Computed values

[B2GP-PLYP-D3(BJ)//ωB97X-D3(BJ)] gaseous RhMeCl2, name: dichloro(methyl)rhodium (remark: not checked against measurements): anion vertical detachment energy = 3.57 eV
[RPBE//rev-vdW-DF2] Zr(cyclo[C(CH2)CHCHCHCH]) adsorbed on Si-terminated ZrSi2(021) (axes c < a < b) (remark: the same calculation in rev-vdW-DF2 missed its lab check): formation energy (against Zr(s), CH4(g) and H2(g)) = 5.14 eV
[RPBE//rev-vdW-DF2] NiSi (nickel monosilicide) (space group Pnma, orthorhombic), (101) surface, outer planes as cut: Ni/Ni/Si/Si at depths of 0.0/0.1/0.2/0.8 Å, axes: 5.2 × 3.4 × 5.6 Å (remark: not checked against measurements): work function = 4.59 eV [measured: NiSi (Pnma): work function = 4.82 eV]
[RPBE ΔSCF on r2SCAN+rVV10 geometries] bare Ir(111), Cl atom (bonded to Hf) of intact adsorbed HfCl4, coverage 0.98 per nm² (remark: its lab check passed, but had no case like this; a charge-transfer final state, so the main line may lie higher): core-level Cl 2p3/2 binding energy (from the Fermi level, calibrated to one measured line) = 198.25 eV
[RPBE//rev-vdW-DF2] an adlayer of OH on Al/Ir-terminated IrAl(110), 1.02 nm² cell (remark: not checked against measurements): mean formation energy per adsorbate (1.0 per nm², against H2O(g) and H2(g)) = -0.07 eV, mean formation energy per adsorbate (3.9 per nm², against H2O(g) and H2(g)) = -0.14 eV
[r²SCAN] single oxygen vacancy with 2 extra H near the amorphous SiO2/amorphous InGaZnO4 heterointerface (model 2), 1.7 Å into the amorphous SiO2 from interface 1 (remark: one site in one model; includes a wider rearrangement of the stack; the passivant doesn't stay bonded at the defect; binding against interstitial H probably comes from the glass's unlike sites, not an attraction; an unsure charge correction; its depth differs with its charge; not checked against measurements): binding energy (positive if bound) relative to 2 separate atoms of interstitial H 5.0 Å into the amorphous SiO2 (Fermi level at mid-gap of amorphous InGaZnO4) = 2.35 eV
[LAK on r2SCAN geometries] In-Ga-Zn oxide (amorphous, 3:1:1 metal atomic ratio), O atom (bonded to 1 In, 1 Ga and 1 Zn; 3.91 Å from the defect) at interstitial H (charge -1; as a hydroxyl; nearest metals In at 2.5 Å, Zn at 2.7 Å, In at 2.7 Å, In at 2.8 Å and In at 3.1 Å) (remark: such values missed their lab check; a learned potential made the glass; it may ionize in a larger cell; metals trap two of the electrons, and in HSE06 such forms are almost never as stable as charge +1; includes a lasting rearrangement of the glass): quadrupole coupling C_Q of ¹⁷O = 3.96 MHz
[DD-r2SCAN] monoclinic HfO2 (space group P21/c), Mo on Hf's site, in its lowest form at each charge (remark: not checked against measurements): transition level above valence band (+1/0) = 2.89 eV, pressure coefficient of the transition level's height above the valence band (+1/0) = 16 meV/GPa, pressure coefficient of the transition level's depth below the conduction band (+1/0) = -8 meV/GPa
[r²SCAN] InGaZnO4 quenched into the amorphous state at 3 K ps⁻¹, O atom (neighbours Ga at 1.86 Å (which has 4 O), Ga at 1.89 Å (3 O), Zn at 1.96 Å (4 O); 2.89 Å from the defect) at an O vacancy (charge +1; the missing O was bonded to 1 Ga and 2 Zn; nearest metals Ga at 1.8 Å, Zn at 2.1 Å, Zn at 2.1 Å, Zn at 3.2 Å and Zn at 3.5 Å) (remark: not checked against measurements; a learned potential made the glass; this form is never the stable one in HSE06): isotropic ¹⁷O hyperfine coupling = -68.9 MHz, principal ¹⁷O hyperfine value (smallest in size) = -59.0 MHz, principal ¹⁷O hyperfine value (middle in size) = -59.3 MHz, principal ¹⁷O hyperfine value (largest in size) = -88.2 MHz
[r2SCAN on r2SCAN+rVV10 geometries] 2H-MoS2 (space group P63/mmc) with P replacing 1% of the S atoms (3.7×10²⁰ cm⁻³), bulk layered crystal, periodic array of neutral dopants, at the undoped r2SCAN+rVV10 lattice, no spin-orbit coupling (remark: not checked against measurements): Fermi level below the valence band edge (undoped host with as many holes in rigid bands) = 0.241 eV, density of states at the Fermi level (undoped host with as many holes in rigid bands) = 2.3e+21 per eV per cm³
[B2GP-PLYP-D3(BJ)//ωB97X-D3(BJ)] gaseous ZnMe(nBu), name: butyl(methyl)zinc (remark: not checked against measurements): adiabatic ionization energy = 8.28 eV
[rev-vdW-DF2] the reaction CH3O* → HCHO* + H* on Si-terminated TaSi2(10-12): C-H distance in the transition state (breaking bond) = 1.54 Å, magnitude of the transition state's imaginary frequency (rigid slab) = 916 cm-1, net Bader charge on the adsorbate in the transition state = -1.21 e, zero-point correction to the forward barrier = -0.17 eV
[r2SCAN+rVV10] polar orthorhombic (Pca21) HfO2 with Si on 6.25% of the cation sites and uncompensated vacancies on 1.56% of the O sites, stress-free, one quasi-random Hf30Si2O63 cell: density = 10.183 g/cm³, effective polar phonon frequency = 301 cm-1
[rev-vdW-DF2] pseudomorphic Os/Pt(111) (remark: the same calculation in r2SCAN+rVV10 missed its lab check on wetting): energy per atom to add monolayer 1 from the unstrained bulk metal (negative if it wets) = 0.92 eV, energy per atom to add monolayer 2 from the unstrained bulk metal = -0.23 eV, energy per atom to add monolayer 3 from the unstrained bulk metal = -0.01 eV, change in surface energy from the first monolayer, against the bulk metal = 2.19 J/m², binding energy per atom of the first monolayer against free atoms (positive if bound) = 7.79 eV, energy per atom to bury the first monolayer under the substrate's top layer = -0.67 eV
[scalar-relativistic CCSD(T)] Ni–Tl pair (neutral atoms, isolated), lowest electronic state found, head-on collision, by centre-of-mass energy (remark: not checked against measurements): distance of closest approach (at 300 eV) = 0.897 Å
[GGA-PBEsol] wurtzite-structure ZnO with 16.7% of its cation sites occupied by Ca, stress-free, one quasi-random Zn40Ca8O48 cell, single domain (remark: the same calculation in r2SCAN+rVV10 missed its lab check): piezoelectric constant d33 = 22.5 pm/V, piezoelectric constant d31 = -10.1 pm/V, piezoelectric constant d15 = -13.2 pm/V, piezoelectric constant d33,f of a clamped film (along c) = 9.43 pm/V
[r2SCAN+rVV10] amorphous Si3N4 with 4.3 NH2 and 4.3 NH per nm², inhibitor layer of butyltrihydroxysilane (bound by Si(nBu)(OH)3 + NH2* → SiC4H11O3* + NH3), 1.16 nm² cell, 0.9 molecules per nm² (remark: one patch of a glass that a learned potential made; the slab has a lower form): fraction of the surface covered by the molecules' van der Waals spheres = 0.34, diameter of the widest opening = 6.2 Å, mean height of the molecules' top atoms above the surface = 3.9 Å
[HSE06 (relaxed in HSE06)] Cl_O in amorphous In-Ga oxide (In:Ga = 1:2), at an O site originally bonded to Ga at 1.86 Å, Ga at 1.87 Å, Ga at 2.06 Å (remark: a learned potential made the glass; not checked against measurements; one site in one model; includes a lasting rearrangement of the glass): transition level below conduction band (+1/-1) = -0.78 eV
[r2SCAN+rVV10] Mn_3 on single-layer WSe2, unreacted with the surface (remark: this method missed its lab check; the heaped form may be barely stable, or a saddle): energy of the heaped or upright form less the flat-lying form = 0.21 eV
[PBEsol on r2SCAN+rVV10 geometries] a free-standing (-101) film of 10 cation layers cut from monoclinic (P21/c) Hf0.5Zr0.5O2, Hf and Zr in alternate planes, bare (remark: not checked against measurements): surface energy (mean of both faces) = 1.42 J/m², energy relative to the bulk monoclinic (P21/c) phase = 309.8 meV per cation, magnitude of the difference between its faces' vacuum levels = 0.01 eV
[RPBE//rev-vdW-DF2] SiHI adsorbed on C49 TiSi2(021) with Si termination (a < c < b setting) (remark: the same calculation in rev-vdW-DF2 missed its lab check): formation energy (against SiH4(g), HI(g) and H2(g)) = -0.96 eV
[ωB97M-V/C-PCM//B3LYP-D4] hydrolysis of the Si-Si bond in Si(SiH3)2(OH)-SiH3 (a cluster model of silicon) in aqueous solution, 2 further explicit waters, in pure water, an alternative to the lowest path found, associative path (remark: this method missed its lab check): Gibbs energy barrier at 25 °C (largest rise from the reactants or any minimum reached first) = 128.0 kJ/mol
[DD-r2SCAN] alpha-alumina, germanium substitutional on aluminum next to interstitial hydrogen, in its lowest form at each charge (remark: the supercell may bias an open shell's anisotropy; not checked against measurements): slope of the formation energy with tensile biaxial strain in the (001) plane (charge -1, Fermi level at the valence band top) = -482 meV/%, slope of the formation energy with tensile strain under uniaxial stress along [100] (charge -1, Fermi level at the valence band top) = -170 meV/%
[a collision-limit estimate on PBE0-D3(BJ)] the gas-phase reaction SnF4(AsH3) → SnF4 + AsH3 (remark: not checked against measurements): log10 of an upper bound on the high-pressure rate constant in s⁻¹ (200 °C) = 11.7, log10 of an upper bound on the high-pressure rate constant in s⁻¹ (300 °C) = 12.6
[RPBE ΔSCF on r2SCAN+rVV10 geometries] clean Cu(111), C atom (in C4H13AlN; bonded to 3 H and C) of reacted AlH3(NEtMe2) (split into C4H13AlN (on Cu) and H (on Cu)), coverage 1.14 per nm² (remark: not checked against measurements; other products may be lower; the hole is probably overscreened in this small cell): core-level C 1s binding-energy shift (relative to C bonded to 3 H and C in gaseous AlH3(NEtMe2), after adding the adsorbate-free surface's work function) = -0.86 eV
[PBE0-D3(BJ)//ωB97X-D3(BJ)] dissociative ionization of gaseous BCl2(NCO) into BCl(NCO) + Cl⁺ + 2 e⁻ by electron impact (remark: not checked against measurements): thermochemical threshold energy at 0 K = 17.97 eV
[GGA-PBEsol] Ni at the coincidence-site interface formed by joining Cu(111) to Ru(0001), one solute atom per 0.72 nm², matched at 13:12 surface cells, rotated by 16.1°, Ru strained by -2.7% and -2.7% (remark: the same calculation in r2SCAN missed its lab check; an idealized interface, with no sites tried inside the Ru; the conductor would break within itself first): Rice-Wang change in the work of separation per solute atom (negative if embrittling) (solute on the Cu fracture surface) = 0.08 eV
[optB88-vdW//rev-vdW-DF2] Al(Me-amd)(C2H5) adsorbed on Al/Sc-terminated Al3Sc(111), Me-amd: N,N'-dimethylacetamidinate (remark: the same calculation in rev-vdW-DF2 missed its lab check): formation energy (against Al(s), CH4(g), NH3(g) and H2(g)) = 3.15 eV
[r2SCAN ΔSCF on r2SCAN+rVV10 geometries] clean W(110), surface W atom (bonded to 10 W, and to N and C of the adsorbate; 0.1 Å above the adsorbate-free surface's top heavy atom) beside reacted Zr(NMe2)4 (split into C8H23N4Zr (on W) and H (on W)), coverage 0.88 per nm² (remark: its lab check passed, but had no case like this; other products may be lower): core-level W 4f7/2 binding energy (from the Fermi level, calibrated to one measured line) = 31.42 eV, core-level W 4f7/2 binding-energy shift (relative to the substrate's own line) = 0.03 eV, initial-state part of the W 4f7/2 shift (relative to the substrate's own line) = 0.19 eV, final-state (screening) part of the W 4f7/2 shift (relative to the substrate's own line) = -0.16 eV
[ωB97M-V//ωB97X-D3(BJ)] gas-phase ion-pair formation e⁻ + Si(OMe)3(OEt) → Si(OMe)3⁺ + OEt⁻ + e⁻ (remark: not checked against measurements): thermochemical threshold energy at 0 K = 9.75 eV
[ωB97M-V//PBE0-D3(BJ)] gas-phase reaction BMe2(OMe) → BHMe2 + HCHO (remark: not checked against measurements): activation enthalpy at 298 K (one step) = 248.0 kJ/mol, Gibbs energy of activation at 298 K and 1 bar (one step) = 250 kJ/mol, Gibbs energy of activation at 500 K and 1 bar (one step) = 250 kJ/mol, Gibbs energy of activation at 700 K and 1 bar (one step) = 251 kJ/mol
[ωB97X-D3(BJ)] gaseous HfCp(NMe2)2⁺, singlet, cation of: (cyclopentadienyl)bis(dimethylamido)hafnium: Hirshfeld charge on the Hf atom = 0.81 e, Hirshfeld charge on the cyclopentadienyl ligand = 0.17 e, least positive Hirshfeld charge on one dimethylamido ligand = -0.03 e, most positive Hirshfeld charge on one dimethylamido ligand = 0.05 e